DFT results

formula	system	theory	remark	result
the aqueous cleavage of the Si-N bond of Si(OH)3-NHSiH3 (a cluster model of silicon nitride) by HF2⁻	2 further explicit waters, etchant at 1 mol/L, associative path	r2SCAN-D4/SMD//B3LYP-D4	this method missed its lab check	reactant-complex free energy at 25 °C, referenced to the free reactants -0.9 kJ mol⁻¹; first transition-state free energy referenced to the reactants at infinite separation (silicon–fluorine bond formation, 25 °C) 43.1 kJ mol⁻¹; Gibbs free energy of the first intermediate (adduct) relative to the separated reactants at 25 °C 19.8 kJ mol⁻¹; ΔG(TS2, 2 H transfers) vs. separated reactants at 25 °C 40.0 kJ mol⁻¹; relative Gibbs energy of the adduct INT2 (25 °C, separated reactants as zero) 1.2 kJ mol⁻¹; ΔG(TS3, Si–N cleavage) vs. separated reactants at 25 °C 3.6 kJ mol⁻¹
SiH(SiH3)F-SiH3 + CH3CO3H + HF in water, oxidation at the Si-Si bond (cluster model of silicon)	extra explicit H2O: 3, etchant: 1 M and preassociated, oxidation: multistep	ωB97M-V/C-PCM//B3LYP-D4	this method missed its lab check	reactant-complex free energy at 25 °C, referenced to the free reactants 29.4 kJ mol⁻¹; ΔG of the adduct intermediate with respect to the separate reactants at 25 °C 47.5 kJ mol⁻¹; ΔG(isolated reactants → TS2) at 25 °C (Si-O formation, Si-Si and O-O cleavage and 3 H transfers in TS2) 92.4 kJ mol⁻¹; ΔG(separated reactants → product complex) at 25 °C -510.8 kJ mol⁻¹
F⁻-induced Si–Ge bond scission in the SiGe model cluster Si(OH)3-Ge(GeH3)3 in water	microsolvated by 3 extra waters, 1 mol/L etchant, associative route	PBE0-D3(BJ)/SMD//B3LYP-D4	this method missed its lab check	reactant-complex free energy at 25 °C, referenced to the free reactants 10.6 kJ mol⁻¹; first transition-state free energy referenced to the reactants at infinite separation (silicon–fluorine bond formation, 25 °C) 45.5 kJ mol⁻¹; Gibbs free energy of the first intermediate (adduct) relative to the separated reactants at 25 °C 24.8 kJ mol⁻¹; ΔG‡(TS2) with respect to the separated reactants for Si–Ge bond scission at 25 °C 23.8 kJ mol⁻¹; Gibbs free energy of the second intermediate (bond cleaved, new group on the central atom) relative to the separated reactants at 25 °C -14.8 kJ mol⁻¹; ΔG‡ for H transfer via TS3 measured from the separated reactants at 25 °C 10.7 kJ mol⁻¹
the aqueous oxidation of the Si-H bond of SiH(SiH3)2-H (a cluster model of silicon) by H2O2	no further explicit waters, etchant at 1 mol/L, one-step oxidation	PBE0-D3(BJ)/SMD//B3LYP-D4	this method missed its lab check	reactant-complex free energy at 25 °C, referenced to the free reactants 23.7 kJ mol⁻¹; Gibbs energy of activation Δ‡G at 25 °C referenced to the separated reactants (Si–O and H–O bond making, Si–H and O–O bond breaking) 167.6 kJ mol⁻¹; ΔG(separated reactants → product complex) at 25 °C -390.6 kJ mol⁻¹